Simulation summary

[rVV10] TiMo3Se2Te6 [P3m1], uniaxial strain ∥ [1-100]: +1% (remark: without LO-TO splitting): highest-frequency Γ mode without LO–TO splitting = 296 cm^-1
[DFT-PBEsol] InLa2Zn3Al4 [P-4m2] (remark: without LO-TO splitting): highest-frequency Γ mode without LO–TO splitting = 337 cm^-1
[DFT-HSE06] YCo2P2 [I4/mmm], -1.6% equibiaxial strain in (100) (remark: without LO-TO splitting): highest-frequency Γ mode without LO–TO splitting = 440 cm^-1
[DFT-r2SCAN] Hf2RuCu [Fm-3m], uniaxial strain ∥ [110]: +1.6% (remark: without LO-TO splitting): highest-frequency Γ mode without LO–TO splitting = 163 cm^-1
[GAM] B3N2P [I-4m2] (remark: without LO-TO splitting): highest-frequency Γ mode without LO–TO splitting = 1043 cm^-1
[DFT-PBEsol] Ge2BiSbSe5 [Cm], uniaxial strain ∥ [100]: -0.5% (remark: without LO-TO splitting): highest-frequency Γ mode without LO–TO splitting = 185 cm^-1
[MACE-MPA-0+D3(BJ) (machine-learned potential)] InSbSeTe2 [C2/m], +1% uniaxial strain along [010] (remark: without LO-TO splitting): highest-frequency Γ mode without LO–TO splitting = 168 cm^-1
[DFT-r2SCAN] Hf2RhAu3 [P4mm], uniaxial strain ∥ [110]: +0.5% (remark: without LO-TO splitting): highest-frequency Γ mode without LO–TO splitting = 168 cm^-1
[DFT-PBEsol] ScTiCu4GeAl [P4/mmm] (remark: without LO-TO splitting): highest-frequency Γ mode without LO–TO splitting = 314 cm^-1
[PET-OMat-S (machine-learned potential)] K2AgTlI4 [P2/m] (remark: without LO-TO splitting): highest-frequency Γ mode without LO–TO splitting = 136 cm^-1
[optB88-vdW] MoPt2 [Immm], uniaxial strain ∥ [010]: -3% (remark: without LO-TO splitting): highest-frequency Γ mode without LO–TO splitting = 186 cm^-1
[DFT (LDA)] HgZn2Te3 [P3m1] (remark: without LO-TO splitting): highest-frequency Γ mode without LO–TO splitting = 195 cm^-1
[SevenNet-l3i5 (machine-learned potential)] AsPO4 [Cmcm] (remark: without LO-TO splitting): highest-frequency Γ mode without LO–TO splitting = 996 cm^-1
[DFT-PBEsol] AgCuMgSnTe4 [I-4], uniaxial strain ∥ [001]: -1% (remark: without LO-TO splitting): highest-frequency Γ mode without LO–TO splitting = 252 cm^-1
[HISS+SOC] VPd [P4/mmm] (remark: without LO-TO splitting): highest-frequency Γ mode without LO–TO splitting = 259 cm^-1
[PET-OMat-S (machine-learned potential)] Ti2SnN [R3m] (remark: without LO-TO splitting): highest-frequency Γ mode without LO–TO splitting = 529 cm^-1